Simulation summary

compound, symmetry, functional, result
AlBa2Pd2, C2/c, r²SCAN, electric field gradient V_zz at Ba -11.3 ×10²¹ V/m²; asymmetry parameter η of the Ba EFG tensor 0.79; Ba quadrupolar coupling magnitude 64.4 MHz; highest Ba NQR frequency 35.3 MHz; electric field gradient V_zz at Pd 10.6 ×10²¹ V/m²; asymmetry parameter η of the Pd EFG tensor 0.38
CeKPo2, R-3m, r²SCAN+rVV10, electric field gradient V_zz at K -0.57 ×10²¹ V/m²; asymmetry parameter η of the K EFG tensor 0.00; K quadrupolar coupling magnitude 0.835 MHz; highest K NQR frequency 0.417 MHz; electric field gradient V_zz at Po 0.80 ×10²¹ V/m²; asymmetry parameter η of the Po EFG tensor 0.11
Hf3Zr4Fe2, P-1, r²SCAN, electric field gradient V_zz at Fe 3.94 ×10²¹ V/m²; asymmetry parameter η of the Fe EFG tensor 0.86
AuGa3Ge2La3, P-62m, r²SCAN, electric field gradient V_zz at La 5.40 ×10²¹ V/m²; asymmetry parameter η of the La EFG tensor 0.45; La quadrupolar coupling magnitude 26.9 MHz; highest La NQR frequency 5.64 MHz; electric field gradient V_zz at Ga -4.02 ×10²¹ V/m²; asymmetry parameter η of the Ga EFG tensor 0.61
AuBa3In2, C2/c, r²SCAN, electric field gradient V_zz at In -7.06 ×10²¹ V/m²; asymmetry parameter η of the In EFG tensor 0.92; In quadrupolar coupling magnitude 132 MHz; highest In NQR frequency 20.4 MHz
C8H14O2N2, P-1, r²SCAN+rVV10, electric field gradient V_zz at O -13.1 ×10²¹ V/m²; asymmetry parameter η of the O EFG tensor 0.57; O quadrupolar coupling magnitude 8.13 MHz; highest O NQR frequency 2.31 MHz; electric field gradient V_zz at N -6.79 ×10²¹ V/m²; asymmetry parameter η of the N EFG tensor 0.40
BeOs4Ti5, P4/mmm, r²SCAN, electric field gradient V_zz at Be 0.10 ×10²¹ V/m²; asymmetry parameter η of the Be EFG tensor 0.00; Be quadrupolar coupling magnitude 0.126 MHz; highest Be NQR frequency 0.063 MHz
Ag2Pd2RhO6, C2/m, r²SCAN, electric field gradient V_zz at Ag -17.3 ×10²¹ V/m²; asymmetry parameter η of the Ag EFG tensor 0.01; electric field gradient V_zz at Rh -3.77 ×10²¹ V/m²; asymmetry parameter η of the Rh EFG tensor 0.04
C17H19N, P-1, r²SCAN+rVV10, electric field gradient V_zz at N -10.4 ×10²¹ V/m²; asymmetry parameter η of the N EFG tensor 0.14; N quadrupolar coupling magnitude 5.13 MHz; highest N NQR frequency 4.02 MHz
N2OTaY, Pnma, r²SCAN, electric field gradient V_zz at Y -3.74 ×10²¹ V/m²; asymmetry parameter η of the Y EFG tensor 0.23; electric field gradient V_zz at Ta 35.6 ×10²¹ V/m²; asymmetry parameter η of the Ta EFG tensor 0.23; Ta quadrupolar coupling magnitude 2730 MHz; highest Ta NQR frequency 582 MHz
CaCr6S8, R-3, r²SCAN, electric field gradient V_zz at Ca -3.90 ×10²¹ V/m²; asymmetry parameter η of the Ca EFG tensor 0.23; Ca quadrupolar coupling magnitude 3.85 MHz; highest Ca NQR frequency 0.821 MHz; electric field gradient V_zz at Cr -2.03 ×10²¹ V/m²; asymmetry parameter η of the Cr EFG tensor 0.83
CaNSbSr2, P4/mmm, r²SCAN+rVV10, electric field gradient V_zz at N 0.66 ×10²¹ V/m²; asymmetry parameter η of the N EFG tensor 0.00; N quadrupolar coupling magnitude 0.329 MHz; highest N NQR frequency 0.246 MHz
CuIn2O8Pu, P-1, r²SCAN+U, electric field gradient V_zz at Cu -15.3 ×10²¹ V/m²; asymmetry parameter η of the Cu EFG tensor 0.18; Cu quadrupolar coupling magnitude 81.3 MHz; highest Cu NQR frequency 40.8 MHz; electric field gradient V_zz at In -7.30 ×10²¹ V/m²; asymmetry parameter η of the In EFG tensor 0.95
Ba3Ni2Ga9, Immm, r²SCAN, electric field gradient V_zz at Ni 0.57 ×10²¹ V/m²; asymmetry parameter η of the Ni EFG tensor 0.39; Ni quadrupolar coupling magnitude 2.23 MHz; highest Ni NQR frequency 1.14 MHz
NiInPaS3, Cmcm, r²SCAN, electric field gradient V_zz at Ni 1.94 ×10²¹ V/m²; asymmetry parameter η of the Ni EFG tensor 0.04; Ni quadrupolar coupling magnitude 7.62 MHz; highest Ni NQR frequency 3.81 MHz; electric field gradient V_zz at In 1.64 ×10²¹ V/m²; asymmetry parameter η of the In EFG tensor 0.43
Ca2Ge2NNi2, C2/m, r²SCAN, electric field gradient V_zz at Ca -1.53 ×10²¹ V/m²; asymmetry parameter η of the Ca EFG tensor 0.90; Ca quadrupolar coupling magnitude 1.51 MHz; highest Ca NQR frequency 0.295 MHz; electric field gradient V_zz at Ni -1.05 ×10²¹ V/m²; asymmetry parameter η of the Ni EFG tensor 0.97
SrRuTaO6, P312, r²SCAN, electric field gradient V_zz at O 5.78 ×10²¹ V/m²; asymmetry parameter η of the O EFG tensor 0.23; O quadrupolar coupling magnitude 3.58 MHz; highest O NQR frequency 1.06 MHz
AgBa2Sb3, Fmmm, r²SCAN+rVV10, electric field gradient V_zz at Ag 9.74 ×10²¹ V/m²; asymmetry parameter η of the Ag EFG tensor 0.72
O6PdSrW, P312, r²SCAN, electric field gradient V_zz at Sr -3.63 ×10²¹ V/m²; asymmetry parameter η of the Sr EFG tensor 0.00; Sr quadrupolar coupling magnitude 26.7 MHz; highest Sr NQR frequency 4.46 MHz; electric field gradient V_zz at W 12.3 ×10²¹ V/m²; asymmetry parameter η of the W EFG tensor 0.00
Ga2Nb2Y, I4/mmm, r²SCAN, electric field gradient V_zz at Y -1.46 ×10²¹ V/m²; asymmetry parameter η of the Y EFG tensor 0.00; electric field gradient V_zz at Nb -3.60 ×10²¹ V/m²; asymmetry parameter η of the Nb EFG tensor 0.00; Nb quadrupolar coupling magnitude 27.9 MHz; highest Nb NQR frequency 4.64 MHz
Ge4La2LiSi2, Cmmm, r²SCAN, electric field gradient V_zz at Li -0.01 ×10²¹ V/m²; electric field gradient V_zz at La 3.19 ×10²¹ V/m²; asymmetry parameter η of the La EFG tensor 0.57; La quadrupolar coupling magnitude 15.9 MHz; highest La NQR frequency 3.29 MHz; electric field gradient V_zz at Si -2.14 ×10²¹ V/m²
Cs8BeZr6Br20, Fm-3m, r²SCAN+rVV10, electric field gradient V_zz at Cs -10.6 ×10²¹ V/m²; asymmetry parameter η of the Cs EFG tensor 0.00; Cs quadrupolar coupling magnitude 0.879 MHz; highest Cs NQR frequency 0.188 MHz; electric field gradient V_zz at Be 0.00 ×10²¹ V/m²; electric field gradient V_zz at Zr -11.2 ×10²¹ V/m²
AgO5SeV, Pbcm, r²SCAN, electric field gradient V_zz at Ag -5.43 ×10²¹ V/m²; asymmetry parameter η of the Ag EFG tensor 0.97; electric field gradient V_zz at V 2.82 ×10²¹ V/m²; asymmetry parameter η of the V EFG tensor 0.12; V quadrupolar coupling magnitude 3.54 MHz; highest V NQR frequency 0.758 MHz
K2LaO6Re, Fm-3m, r²SCAN, electric field gradient V_zz at K 0.00 ×10²¹ V/m²; electric field gradient V_zz at La 0.00 ×10²¹ V/m²; electric field gradient V_zz at Re 0.00 ×10²¹ V/m²; electric field gradient V_zz at O 1.24 ×10²¹ V/m²; asymmetry parameter η of the O EFG tensor 0.00; O quadrupolar coupling magnitude 0.768 MHz